1. HfPt2S3Se3 [P3m1, #156], neutral vacancy on the S sublattice (site 1 of 3), 36-atom supercell: r2SCAN+D3(BJ) calculated maximum bandgap in the neighbourhood of the Fermi energy 0.225 eV, calculated gap between the highest occupied and lowest unoccupied levels 0.225 eV
2. FeAg5PdCu2 [Fmm2, #42]: MACE-MPA-0 (machine-learned potential) speed of sound (shear waves, polycrystal) 1.900 km/s, Debye temperature (elastic) 253.1 K